gaseous SO2F2⁻, doublet, anion of: sulfuryl fluoride by ωB97X-D3(BJ) -> S-O distance (center to ligand) 1.444 Å, S-F distance (center to ligand) 1.799 Å, F-S-F angle 139 degrees, F-S-O angle 100 degrees, O-S-O angle 118 degrees
gaseous SO2Cl2⁻, doublet, anion of: sulfuryl chloride by ωB97X-D3(BJ) -> S-O distance (center to ligand) 1.439 Å, S-Cl distance (center to ligand) 2.354 Å, Cl-S-Cl angle 121 degrees, Cl-S-O angle 105 degrees, O-S-O angle 117 degrees
gaseous SOBr2⁻, doublet, anion of: thionyl bromide by ωB97X-D3(BJ) -> S-O distance 1.461 Å, S-Br distance (center to ligand) 2.547 Å, Br-S-Br angle 159 degrees, Br-S-O angle 101 degrees
gaseous SOF2⁻, doublet, anion of: thionyl fluoride by ωB97X-D3(BJ) -> S-O distance 1.470 Å, S-F distance (center to ligand) 1.848 Å, F-S-F angle 167 degrees, F-S-O angle 97 degrees